First-principles data

PET-OMat-S (machine-learned potential) run on ScIn3C3 [P-6m2] (remark: without LO-TO splitting) finished: ω_max(Γ) = 508 cm^-1